a collision-limit estimate on ωB97M(2)//PBE0-D3(BJ) run on gas-phase reaction Ag(MeCp) → Ag + MeCp (remark: not checked against measurements) finished: log10 of an upper bound on the high-pressure rate constant in s⁻¹ (200 °C) = 0.5, log10 of an upper bound on the high-pressure rate constant in s⁻¹ (300 °C) = 3.3, log10 of an upper bound on the high-pressure rate constant in s⁻¹ (400 °C) = 5.2
r²SCAN on r²SCAN+rVV10 geometries run on glassy Si4O5N2, one Cl2 molecule, closest guest–host pair Cl···O at 2.64 Å, in one cell's bottleneck, bounded by a ring of 8 Si, 2 N and 6 O and centred 1.82 Å from the nearest atom of the glass without the guest (remark: not checked against measurements; a learned potential made the glass; for the intact gas, which may also react with the glass) finished: barrier to permeation (highest point of the easiest path through the glass, relative to the free gas) = 2.43 eV, barrier to diffusion (highest point of the easiest path through the glass, relative to the lowest site) = 1.88 eV
PBE0-D3(BJ)//ωB97X-D3(BJ) run on gas-phase dissociative electron attachment e⁻ + GeMe(OH) → Ge(OH) + CH3⁻ (remark: not checked against measurements) finished: thermochemical threshold energy at 0 K = 2.80 eV
ωB97M-V//PBE0-D3(BJ) run on the gas-phase reaction cyclo[C(CH3)CH2CH2CH2CH2CH] → cyclo[C(CH3)CHCH2CH2CHCH] + H2 (remark: this method missed its lab check on main-group barriers) finished: activation enthalpy at 298 K (one step) = 265.2 kJ/mol
transition-state theory with Eckart tunneling on CCSD(T)//ωB97X-D3(BJ) run on bimolecular gas-phase addition step NH3 + MoO2Cl2 → MoO(NH2)(OH)Cl2 (remark: not checked against measurements; may be far slower at low pressure; its basis overbinds saddles with such heavy atoms, so the barrier is probably too low) finished: log10 of the rate constant in cm³ molecule⁻¹ s⁻¹ (100 °C, high-pressure limit) = -28.5, log10 of the rate constant in cm³ molecule⁻¹ s⁻¹ (200 °C, high-pressure limit) = -25.4, log10 of the rate constant in cm³ molecule⁻¹ s⁻¹ (300 °C, high-pressure limit) = -23.3, log10 of the rate constant in cm³ molecule⁻¹ s⁻¹ (400 °C, high-pressure limit) = -21.8
r²SCAN molecular dynamics run on Cl-modified Si(100) (6.8 Cl atoms/nm² added to the clean p(2×2) buckled-dimer surface), recoil ejection of Cl from the surface, one trajectory with 5.109 eV imparted along the outward normal to the topmost atom, Cl, held to the surface by 1 Cl-Si bond, 1.18 nm² surface cell at 0 K finished: rise of the Cl (at 10.13 fs) = 0.51 Å, rise of the Cl (at 22.52 fs) = 1.04 Å, rise of the Cl (at 38.03 fs) = 1.57 Å, rise of the Cl (at 58.63 fs) = 2.08 Å, rise of the Cl (at 82.47 fs) = 2.53 Å
HSE06+rVV10 on r²SCAN+rVV10 geometries run on one Ta atom on free-standing monolayer 1H-MoTe2 with two Te vacancies, one in each face and as close as they can be, where it lands, in a periodic sheet of 61 atoms finished: highest filled level relative to the vacuum (on the atom's side) = -4.96 eV, lowest empty level relative to the vacuum (on the atom's side) = -3.84 eV
HSE06-D3(BJ)//r²SCAN+rVV10 run on amorphous Si3N4 with 4.3 NH2 and 4.3 NH per nm², etch step (*N)3Si(NH2) + HF(g) → (*N)2SiF(NH2) + *NH (HF breaking the Si-N back bond), at the Si that starts bonded to N at 1.73, N at 1.73, N at 1.79 and N at 1.79 Å, whose 1.79 Å bond breaks, 1.16 nm² cell (remark: r2SCAN+rVV10 missed its lab check on barriers; its edge-sharing tetrahedra may be unusually reactive; one patch of a glass that a learned potential made; one site of one small amorphous model; the surface is metastable, as it has a lower form) finished: activation barrier (from the adsorbed state) = 0.80 eV, transition-state energy (relative to the separated reactants) = 0.08 eV, reverse barrier = 1.72 eV
harmonic transition-state theory on r²SCAN+rVV10//rev-vdW-DF2 run on the reaction CH3C(CH)C(CH3)CHO* → CH3C(C)C(CH3)CHO* + H* on Ru(10-15) (remark: the same calculation in rev-vdW-DF2 missed its lab check on barriers) finished: log10 of the forward rate constant in s⁻¹ (200 °C) = 13.0, log10 of the forward rate constant in s⁻¹ (300 °C) = 13.1, log10 of the forward rate constant in s⁻¹ (400 °C) = 13.1, log10 of the backward rate constant in s⁻¹ (300 °C, per site at unit coverages) = 4.9
HSE06 on r²SCAN geometries run on non-crystalline In–Ga–Zn oxide with [In]:[Ga]:[Zn] = 10:1:1, In atom (bonded to 5 O; 3.73 Å from the defect) at an O vacancy holding two H (charge +2; as one H on metal and a hydroxyl; the missing O was bonded to 3 In; nearest metals In at 1.8 Å, In at 2.3 Å, In at 2.3 Å, In at 3.2 Å and In at 3.6 Å) (remark: such values missed their lab check, which had only other elements; a learned potential made the glass) finished: quadrupole coupling C_Q of ¹¹⁵In = 349 MHz
CCSD(T)//ωB97X-D3(BJ) run on gas-phase dissociative ionization e⁻ + Zn(allyl)Me → Zn(allyl)⁺ + CH3 + 2 e⁻ (remark: not checked against measurements) finished: thermochemical threshold energy at 0 K = 10.08 eV
PBE0-D3(BJ)/SMD//B3LYP-D4 with no outer waters run on the aqueous conversion of [Cu(C7H4O3)(H2O)4] (octahedral, doublet, ligand bound by 1 carboxyl O and 1 phenolic O) to [Cu(C7H4O3)(H2O)2] (square planar, doublet, ligand bound by 1 carboxyl O and 1 phenolic O), balanced by liquid water; ligand, in any protonation state: salicylate (remark: not checked against measurements) finished: standard Gibbs energy change at 25 °C = -5.4 kJ/mol
rev-vdW-DF2 run on Ta(N(CH3)2)5(NH) adsorbed on N-terminated ε-TaN(10-11) finished: longest C-N bond length within the adsorbate = 1.47 Å, C-H bond length within the adsorbate = 1.16 Å
HSE06 on r²SCAN geometries run on low-density amorphous structure of InGaZnO4 at 4.75 grams per cubic centimetre, O atom (bonded to 1 In and 2 Ga at 1.83 to 2.12 Å), pristine, quenched model 1 (remark: such values missed their lab check; a learned potential made the glass) finished: quadrupole coupling C_Q of ¹⁷O = 6.42 MHz
r2SCAN meta-GGA run on D019 Ni3Sn (remark: not checked against measurements) finished: product ρλ of resistivity and mean free path (constant mean free path, along a) = 19.5 ×10⁻¹⁶ Ω m², product ρλ of resistivity and mean free path (constant mean free path, along c) = 7.46 ×10⁻¹⁶ Ω m², product ρλ of resistivity and mean free path (constant mean free path, averaged over directions) = 12.7 ×10⁻¹⁶ Ω m²
PBE0-D3(BJ) run on gaseous PtCp2 finished: shortest Pt-C distance (centre to ligand) = 2.103 Å, longest Pt-C distance (centre to ligand) = 2.766 Å, intrinsic atomic orbital charge on the central Pt = 0.63 e, Bader charge on the central Pt = 0.28 e
r²SCAN+rVV10 run on Mg-Ta co-doped wurtzite AlN with 16.7% Mg and 8.33% Ta on the cation sites, no applied stress, one SQS realization with cell contents Al36Mg8Ta4N48, uniformly poled (one domain) finished: clamped-ion piezoelectric constant e33 = -0.45 C/m², internal-strain part of the piezoelectric constant e33 = 2.27 C/m², clamped-ion elastic constant C33 = 426 GPa
r²SCAN+rVV10 run on glassy Al2SiO5, reaction Al-O + H2O → Al-OH + H-O of one molecule with one Al-O bond, attack on Al bonded to 4 O, cleaving one typical 1.8 Å bond to O that links 3 Al, at 123° and 127° to that bond (remark: this method missed its lab check on reaction energies; a learned potential made the glass; other bonds change too; the search is unsure in glasses with a metal; the attacked bond doesn't fully break) finished: free energy of reaction (each gas at 1 bar, 25 °C) = 1.40 eV, free energy of reaction (each gas at 1 bar, 400 °C) = 2.07 eV, free energy of reaction (each gas at 1 bar, 900 °C) = 2.93 eV
one-shot HSE06 on r²SCAN+rVV10 orbitals and geometries run on M-phase (P21/c) HfO2 (001) film with 6 layers of metal ions and vacuum on both sides, 2×1 cell, bare, doped with 1 Al for Hf and 1 interstitial H per 53 Å² cell, dopants in the outermost cation layer (remark: not checked against measurements; the k-mesh can miss a band edge) finished: ionisation energy (face near the dopants) = 8.11 eV, ionisation energy (far face) = 8.17 eV, electron affinity (face near the dopants) = 2.71 eV, electron affinity (far face) = 2.78 eV, calculated band gap (counting any surface states) = 5.39 eV
r²SCAN-D4/SMD//B3LYP-D4 run on the aqueous cleavage of the Si-N bond of Si(NH2)2F-NHSiH3 (a cluster model of silicon nitride) by HF with H3O⁺, 3 further explicit waters, etchant at 1 mol/L, its parts already together, associative path (remark: this method missed its lab check; probably overstates the barrier, as another protonated group would leave first; ωB97M-V's Si-N barriers are far below those from measured etch rates) finished: Gibbs energy barrier at 25 °C (largest rise from the reactants or any minimum reached first) = 26.8 kJ/mol, log10 of the Eyring rate per bond in s⁻¹ (25 °C, 1 mol/L of preassociated etchant) = 8.1
RPBE//r²SCAN+rVV10 run on GaN(0001), with three F for every four top Ga atoms, etch step *GaF2 + *N + HF(g) + HF(g) → *GaF2-F + *N-H + HF(g) (HF splitting its H-F bond over GaF2 and N, with a second HF as the proton's relay), 1.05 nm² slab cell (remark: not checked against measurements; other bonds change too; the polar slab has an unscreened field; the product isn't quite the equation's) finished: reaction energy (from the separated reactants to the separated products) = -0.15 eV, reaction energy (from the separated reactants to the adsorbed products, before desorption) = -0.19 eV, desorption energy of the gaseous product = 0.04 eV
ωB97X-D3(BJ) run on gaseous CuCp(PH3), name: (cyclopentadienyl)(phosphine)copper finished: Hirshfeld charge on the Cu atom = 0.31 e, Hirshfeld charge on the cyclopentadienyl ligand = -0.41 e, Hirshfeld charge on the phosphine ligand = 0.10 e
r²SCAN with semicore states run on non-crystalline In–Ga–Zn oxide with [In]:[Ga]:[Zn] = 1:1:4, O atom (bonded to 1 In and 3 Zn at 1.92 to 2.19 Å) (the higher in coupling of 2 such), pristine, quenched model 3 (remark: such values missed their lab check; a learned potential made the glass) finished: quadrupole coupling C_Q of ¹⁷O = 3.56 MHz
r²SCAN on r²SCAN+rVV10 geometries run on organosilicate glass (SiCOH) with CH2 as a quarter of its bridges (modelled as Si32C16O48H32), one H2 molecule, at one cell's lowest site, centred 2.77 Å from the nearest atom of the undisturbed glass, closest contact H to H 2.72 Å (remark: not checked against measurements; the glass is a bond-switching model) finished: solution energy (from the free gas, negative if bound) = -0.04 eV